- Ta2RuAl3 (P63/mmc): DFT (PBEsol) heat of formation -0.4 eV per atom
- LiCdPSe4 (I-4): DFT-LDA (remark: doubtful: it includes the strain energy of another functional's geometry) heat of formation -0.4 eV per atom
- sodium lithium ruthenium oxide Na2Li3RuO4 (C2): r2SCAN meta-GGA heat of formation -1.7 eV per atom
- tin oxide Sn3O4 (Pbam): SevenNet-0 (machine-learned potential) (remark: doubtful: it relaxed to a cell whose proportions differ from the given one's by over 8%) heat of formation -1.4 eV per atom
- ordered YSn0.75Si1.25 (C2): PET-OMAD-S (machine-learned potential) heat of formation -0.5 eV per atom
- TaMo3Ge4Si4 (Pm): OFR2 heat of formation -0.3 eV per atom
- Co6HfTi2Si6 (Fmmm): r2SCAN+rVV10 heat of formation -0.6 eV per atom
- ordered Sr0.5Ca0.5Al2Po4 (P422): PET-MAD-S 1.6 (machine-learned potential) heat of formation -0.7 eV per atom
- iron gold antimonide FeAuSb4 (P21/c): SCAN+rVV10 (remark: doubtful: it includes the strain energy of another functional's geometry) heat of formation 0.0 eV per atom
- Mg3ZnCd2S4Se2 (P1): r2SCAN meta-GGA heat of formation -1.2 eV per atom
- tantalum cobalt telluride TaCoTe5 (Cmcm), 2D form, 1 layer: r2SCAN meta-GGA (remark: doubtful: it includes the strain energy of another functional's geometry) heat of formation -0.2 eV per atom
- ordered In0.6Al0.4P0.8As0.2 (C2): WC (remark: doubtful: it includes the strain energy of another functional's geometry) heat of formation -0.4 eV per atom
- gold copper silicide AuCuSi (F-43m): DFT-LDA (remark: doubtful: it includes the strain energy of another functional's geometry) heat of formation 0.0 eV per atom
- Ba2SnBi2 (Immm): r2SCAN+D3(BJ) (remark: doubtful: it includes the strain energy of another functional's geometry) heat of formation -0.9 eV per atom
- ordered LiSr0.5Ca0.5MgSiN3 (C2): r2SCAN meta-GGA heat of formation -1.2 eV per atom
- ordered Hf0.2Zr0.8N (I4/mmm): revTPSS (remark: doubtful: it includes the strain energy of another functional's geometry) heat of formation -1.9 eV per atom
- magnesium lanthanum nitride MgLa2N2 (I4/mmm): DFT (PBEsol) heat of formation -1.1 eV per atom
- BiSb5Se6Te3 (Cm), 2D form, 1 layer: MACE-MPA-0+D3(BJ) (machine-learned potential) heat of formation -0.2 eV per atom
- Ga5PAs4 (I-4m2): r2SCAN+D3(BJ) heat of formation -0.5 eV per atom
- Ta-W-Zn compound Ta5W4Zn (P4/mmm): r2SCAN meta-GGA heat of formation -0.1 eV per atom
- SrRhSn (P4/nmm): MS-PBEl (remark: doubtful: it includes the strain energy of another functional's geometry) heat of formation -0.6 eV per atom
- Na3AuO2 (P42/mnm): r2SCAN+D3(BJ)-ATM heat of formation -1.2 eV per atom
- Ti-Ta-Sn compound TiTaSn (I4/mmm): HSE06 hybrid DFT (remark: doubtful: it includes the strain energy of another functional's geometry) heat of formation -0.2 eV per atom
- Au-Cu-Zn compound AuCu2Zn (Pmm2): rVV10 (remark: doubtful: it includes the strain energy of another functional's geometry) heat of formation -0.1 eV per atom